Calculated properties

According to r2SCAN on r2SCAN+rVV10 geometries, a surface Si atom (bonded to 3 Si, and to In of the adsorbate; 1.1 Å below the adsorbate-free surface's top heavy atom) beside reacted InMe3 (split into CH3In (on Si) and 2 × CH3 (on Si)) on bare Si(111) reconstructed 2×2 with adatoms and rest atoms (coverage 0.65 per nm²) (remark: the real surface's full reconstruction is left out; other products may be lower) has an atoms-in-molecules (AIM) charge on Si in the ground state of -0.05 e and a net Bader charge of the core-ionized silicon atom, core-hole charge included of -1.31 e.
According to PBEsol on HSE06 geometries, substitutional silicon on the yttrium site paired with substitutional silicon on the yttrium site in cubic Y2O3 (space group #206) (charge +1, spin 1/2, on the Y site with 6 O at a mean 2.28 Å and the Y site with 6 O at a mean 2.28 Å, about C1 symmetry, nucleus: Y with 6 O at 2.25 to 2.81 Å, 3.82 Å from the atom with the most spin) (remark: this charge is never the stable one) has a N↑ − N↓ in the atom's Voronoi cell of 0.183 electrons.
At the HSE06 hybrid DFT level, substitutional zirconium on the silicon site paired with substitutional zirconium on the silicon site in α-quartz SiO2 (space group #154) (charge -1, spin 1/2, about C1 symmetry, nucleus: Zr with 4 O at 1.93 to 1.97 Å, part of the defect, 3.06 Å from the atom with the most spin) (remark: not checked against measurements; a lower, rearranged state exists) shows a ⁹¹Zr nuclear quadrupole coupling constant (NQCC) of 38.6 MHz and an electric field gradient asymmetry parameter of 0.46.
At the r2SCAN on HSE06 geometries level, substitutional yttrium on the hafnium site paired with substitutional tantalum on the hafnium site in monoclinic HfO2 (space group #14) (charge -1, spin 1/2, about C1 symmetry, nucleus: O with 1 Hf at 2.00 Å, 1 Ta at 2.02 Å and 1 Y at 2.28 Å, 2.02 Å from the atom with the most spin) shows a ¹⁷O quadrupole coupling constant of -1.78 MHz and a N↑ − N↓ in the atom's Voronoi cell of 0.038 electrons.
According to RPBE//r2SCAN+rVV10, the reaction AlCl3(PMe3)2* + 3 H* (on O) → Al vacancy holding 3 H + AlCl3(PMe3)2(g) at a top Al atom (originally bonded to 3 O) on amorphous Al2O3 at zero adsorbate coverage (1.11 nm² cell) (remark: not checked against measurements; a state may be metastable; crowded by its periodic images; one patch of a glass that a learned potential made) has an etch product desorption energy of -0.26 eV.
According to r2SCAN meta-GGA, substitutional nitrogen on the oxygen site paired with substitutional magnesium on the aluminum site in rhombohedral perovskite LaAlO3 (charge +2) has a Bader charge of one La atom 2.6 Å from the defect center of 2.15 e, a Bader charge of one La atom 2.7 Å from the defect center of 2.12 e, a Bader charge of one O atom 2.8 Å from the defect center of -1.00 e, a Bader charge of one O atom 3.1 Å from the defect center of -1.58 e, a Bader charge of one La atom 3.1 Å from the defect center of 2.14 e and a Bader charge of one O atom 3.2 Å from the defect center of -1.58 e.
According to TASK, interstitial O near the interface of amorphous Al2O3 on amorphous InGa3Zn2O8 (6.9 Å into the amorphous InGa3Zn2O8 from interface 2, bonded to 2 O at charge +2, bonded to 1 Ga + 2 In at charge -2) (remark: one site in one model; a metastable level in HSE06; includes a wider rearrangement of the stack; the defect moves or rebonds away from this site; not converged with the cell's size; its depth differs with its charge; the same calculation in HSE06 missed its lab check) has an ε(0/-1) − E_VBM, a-InGa3Zn2O8 of 0.32 eV and an ε(-1/-2) − E_VBM, a-InGa3Zn2O8 of 0.49 eV.
According to r2SCAN+rVV10//rev-vdW-DF2, HCHO(a) → CH2(a) + O(a) on Ru(0001) precovered with 1.3 2,4-dimethylpentadienyl/nm² (1.59 nm² cell, dmpd: 2,4-dimethylpentadienyl) (remark: the same calculation in rev-vdW-DF2 missed its lab check on clean surfaces' barriers; any barrier to entering the layer is left out) has an energy of the activated complex relative to the reactant in the gas phase of -0.55 eV.
According to r2SCAN on HSE06 geometries, substitutional manganese on the gallium site in InGaZnO4 (space group #10) (Ga and Zn ordered in rows, charge -1, spin 5/2, about Cs symmetry, nucleus: O with 1 Mn at 2.08 Å and 3 In at 2.15 to 2.18 Å, 2.08 Å from the atom with the most spin) (remark: in a test radical the isotropic part was over 25% off the all-electron value) has a ¹⁷O hyperfine coupling (A_xx + A_yy + A_zz)/3 of -9.71 MHz and an electron–nuclear dipolar coupling constant T for ¹⁷O (A∥ = A_iso + 2T) of -0.77 MHz.
At the DFT-LDA level, polar orthorhombic (Pca21) ZrO2 with Sc on 3.12% of the cation sites and H on 1.56% of the anion sites (stress-free, one quasi-random Zr31ScO63H cell, single domain, axis 1 the long one and 3 along the polarization as counted from fluorite) (remark: not checked against measurements) shows a piezoelectric charge coefficient (d33) of -3.3 pm/V, a piezoelectric charge coefficient (d31) of -0.6 pm/V, a piezoelectric charge coefficient (d32) of -2.9 pm/V, a piezoelectric charge coefficient (d15) of -2.0 pm/V, a piezoelectric charge coefficient (d24) of 8.7 pm/V and an effective piezoelectric coefficient d33,f of a clamped film along c of -4.53 pm/V.
According to r2SCAN+rVV10//rev-vdW-DF2, the reaction (Cp)* → cyclo[CCHCHCHCH]* + H* on Al-terminated D023-ZrAl3(110) (remark: not checked against measurements) has a reaction energy relative to isolated adsorbed species, without coadsorbate interactions of 0.30 eV.
At the HSE06 on r2SCAN geometries level, S_N-doped cubic BN (F-43m) at 3.12% N-site occupancy (2.7×10^21 cm^-3) (periodic array of neutral dopants, at the undoped r2SCAN lattice, no spin-orbit coupling) (remark: not checked against measurements) shows a no. of mobile electrons per dopant atom of 1 and a calculated undoped host band gap of 5.785 eV.
According to G0W0@ωB97X-D3(BJ)//ωB97X-D3(BJ), gaseous LaH(tBu)2 (name: bis(tert-butyl)hydridolanthanum) (remark: not checked against measurements) has a negative of the energy of occupied level 7 relative to vacuum, counted from the highest, degenerate levels grouped of 13.8 eV, a negative of the energy of occupied level 8 relative to vacuum, counted from the highest, degenerate levels grouped of 14.9 eV, a negative of the energy of occupied level 9 relative to vacuum, counted from the highest, degenerate levels grouped of 15.2 eV, a negative of the energy of occupied level 10 relative to vacuum, counted from the highest, degenerate levels grouped of 17.6 eV, a negative of the energy of occupied level 11 relative to vacuum, counted from the highest, degenerate levels grouped of 22.2 eV and a negative of the energy of occupied level 12 relative to vacuum, counted from the highest, degenerate levels grouped of 24.0 eV.
According to ωB97M-V/C-PCM//B3LYP-D4, Si–Si bond rupture in aqueous medium with NH2O⁻ as the etching species (silicon represented by the cluster SiH(OH)2–SiH3) (3 further explicit waters, etchant at 1 mol/L, associative path) (remark: this method missed its lab check; the change with temperature is unreliable) has a decadic logarithm of the Eyring–Polanyi rate per bond in s⁻¹ at 80 °C with etchant at 1 mol dm⁻³ of 7.2.
At the HSE06 ΔSCF on r2SCAN geometries level, the O atom (of those within 4 Å) whose 1s level changes most at an O vacancy (charge 0) in amorphous In-Zn mixed oxide with a molar In-to-Zn ratio of 1:1 (remark: not checked against measurements; a learned potential made the glass; some sites may ionize in a larger cell; some sites aren't minima in HSE06; some sites include a lasting rearrangement of the glass) shows a mean core-level binding-energy shift ΔE_B of O 1s (7 sites bonded to 1 In and 3 Zn, zero at the O average of the defect-free film) of 0.12 eV.
According to r2SCAN meta-GGA, an O atom (bonded to 1 In and 2 Ga; to 2 In and 2 Ga without the defect; 1.82 Å from the defect) at an O vacancy (charge +2; the missing O was bonded to 1 In and 2 Ga; nearest metals Ga at 2.1 Å, In at 2.1 Å, Ga at 2.2 Å, Ga at 2.6 Å and Ga at 3.4 Å) in amorphous In-Ga mixed oxide with a molar In-to-Ga ratio of 1:2 (remark: such values missed their lab check; a learned potential made the glass) has a C_Q(¹⁷O) of 4.50 MHz and a quadrupolar asymmetry parameter η_Q of 0.15.
At the PBEsol with a finer k-mesh on r2SCAN+rVV10 geometries level, wurtzite Zn0.67Mg0.33O(0001) sandwiched between short-circuited Ti-terminated TiB2(0001) electrodes (8 cation planes thick, ordered alloy with zigzag chains of the rarer cation, AlB2-type TiB2 strained to fit the film, single domain) (remark: the same calculation in r2SCAN+rVV10 missed its lab check; the electrode is strained by up to 7.3%; an interface reacted; carriers spilled into the film in r2SCAN+rVV10, so barriers and fields reflect a pinned band edge, not the interface; includes any change in the interface's bonding) shows a change in electron barrier height on polarisation reversal (pointing away from the electrode minus towards it) of -1.40 eV.
At the r2SCAN+rVV10 with PBEsol's Born charges and ε∞ level, a rutile TiO2/SnO2 (101) superlattice (1 and 3 cation planes in turn, stress-free, space group Pc, the ideal rutile cell's axes, single domain at 0 K and fixed strain) (remark: this method missed its lab check; undoped rutile TiO2 comes out much too soft) shows an average static permittivity ⟨ε_s⟩ of 24.2, a static ε_r normal to the layers of 14.5, a static k-value in the a direction of 23.0, a static permittivity ε_b of 32.6 and a total (ionic + electronic) dielectric constant in the c direction of 16.8.
According to harmonic transition-state theory on r2SCAN+rVV10//rev-vdW-DF2, H atom transfer from adsorbed CH3C(CH3)CH3 to the Al-terminated NiAl(100) surface, leaving CH3C(CH2)CH3* (remark: the same calculation in rev-vdW-DF2 missed its lab check on barriers) has a log10(k_f/s⁻¹) at 200 °C of 2.5, a log10(k_f/s⁻¹) at 300 °C of 4.2, a log10(k_f/s⁻¹) at 400 °C of 5.5 and a log10 of the reverse reaction rate per site in s⁻¹ at unit coverages and 300 °C of -0.7.
At the RPBE//rev-vdW-DF2 level, MoCl adsorbed on Si-terminated Mo3Si(110) precovered with 5.9 Si per nm² (1.35 nm² cell) (remark: the same calculation in rev-vdW-DF2 missed its lab check on clean surfaces) shows a formation energy with Mo(s), HCl(g) and H2(g) as reference states of -0.30 eV and a change in adsorbate binding energy from the clean surface (positive = weakened, negative = strengthened) of 0.34 eV.
According to r2SCAN+rVV10 on rescaled r2SCAN geometries, the bromine interstitial in Ta (space group #229) (under 1 bar of Br2, if no compound forms) (remark: not checked against measurements) has a log₁₀ c_eq (dissolved Br atoms per host atom, T = 100 °C) of -53.6, a log₁₀ c_eq (dissolved Br atoms per host atom, T = 400 °C) of -31.8 and a log₁₀ c_eq (dissolved Br atoms per host atom, T = 800 °C) of -21.6.
According to LDA on r2SCAN+rVV10 geometries, a freestanding (011)-oriented Hf0.5Zr0.5O2 thin film 12 cation layers thick, cut from the ferroelectric orthorhombic Pca2_1 phase (polar axis c, Hf and Zr in alternate planes, bare) (remark: not checked against measurements; it may have no barrier to the lower form; only metastable) has an E_vac at the face with positive polarisation charge referenced to E_vac at the face with negative polarisation charge of -2.70 eV.
At the HSE06-D3(BJ)//r2SCAN+rVV10 level, the reaction Ni(py)2* + 2 F* → Ni vacancy + NiF2(py)2(g) (py = pyridine) at a top Ni atom (originally bonded to 5 F) on (110) NiF2 (1.20 nm² cell) (remark: not checked against measurements; a state may be metastable; a structure isn't fully relaxed; another spin state is close in energy) shows an etch product desorption energy of 4.85 eV.
According to DD-r2SCAN, S on Ge's site next to interstitial O in diamond-cubic Ge (space group Fd-3m) (in its lowest form at each charge) has a (2+/+) thermodynamic transition level above the valence band edge of 0.11 eV, a rate of change with pressure of E_T − E_V for the (+2/+1) level of 9 meV/GPa and a linear pressure coefficient of E_CBM − ε(+2/+1) of 39 meV/GPa.
According to harmonic transition-state theory on RPBE//rev-vdW-DF2, the reaction Rh(acac)(cod)* → Rh(cod)* + acac* on Rh(111) precovered with 4.5 C2H5 per nm² (1.57 nm² cell, acac: acetylacetonate, cod: 1,5-cyclooctadiene) (remark: the barrier may be too high, as the path starts above the reactants' lowest state; may be too fast, as any rise to the separated fragments isn't counted; the reactant is unbound in this method, so this means little) has a log10(k_f/s⁻¹) at 200 °C of -33.0, a log10(k_f/s⁻¹) at 300 °C of -25.5 and a log10(k_f/s⁻¹) at 400 °C of -20.1.
At the DFT (PBEsol) level, Ru50Mo50 in amorphous form (melt-quenched) (remark: a learned potential made the glass) shows a density of states at the Fermi energy N(E_F) of 0.91 states/(eV atom).
According to r2SCAN with semicore states, an O atom (bonded to 2 In and 1 Ga at 1.83 to 2.20 Å) in amorphous multicomponent oxide with In, Ga and Zn cations in a mole ratio of 3:2:1 (defect-free, quenched sample 5) (remark: such values missed their lab check; a learned potential made the glass) has a C_Q(¹⁷O) of 5.10 MHz.
According to DD-PBE0, amorphous gallium zinc oxide (2:1 Ga:Zn) with one O replaced by F (at an O site originally bonded to Ga at 1.83 Å, Ga at 1.84 Å, Zn at 2.02 Å) (remark: a learned potential made the glass; not checked against measurements; one site in one model) has a (+/-) thermodynamic transition level below the conduction band edge of -0.07 eV.
At the HSE06-D3(BJ)//r2SCAN+rVV10 level, a neutral S atom on Ge's site in (2×1) phase of Cl-covered Ge(001) (1.28 nm² cell) (remark: r2SCAN+rVV10 missed its lab check; includes a rearrangement of the surface) shows a segregation energy from layer 9 to layer 3 (between dimer rows), negative if favorable of -0.42 eV and a segregation energy from the ninth to the third atomic layer (under a dimer row), negative if favourable of -0.98 eV.
At the r2SCAN+rVV10 level, DEZn adsorbed on clean Cu(110) (coverage 0.93 per nm², intact) shows a deformation energy of the substrate of 0.14 eV, a deformation energy of the adsorbate of 1.07 eV, a ΔE_int of the deformed adsorbate and slab of -3.23 eV and a nonlocal dispersion contribution to the adsorption energy of -0.59 eV.
At the rev-vdW-DF2//r2SCAN+rVV10 level, initially unpassivated gold (111) surface with oxygen adsorbed to an areal density of 6.9 atoms/nm² (0.87 nm² cell) (remark: a rebuilt layer, which a real surface needn't reach; r2SCAN+rVV10 missed its lab check on level shifts) shows an electronic work function of 6.50 eV and a Φ(modified) − Φ(unmodified) of 1.06 eV.
At the binary-encounter-Bethe (BEB) theory on G0W0 levels//ωB97X-D3(BJ) level, gaseous Rh(O2CH)2 (name: bis(formato)rhodium) (remark: not checked against measurements) shows a total electron ionization cross section at 70 eV of 15.7 Å², a total electron ionization cross section at 100 eV of 16.0 Å², a total electron ionization cross section at 200 eV of 13.7 Å², a total electron ionization cross section at 500 eV of 8.56 Å² and a total electron ionization cross section at 1000 eV of 5.32 Å².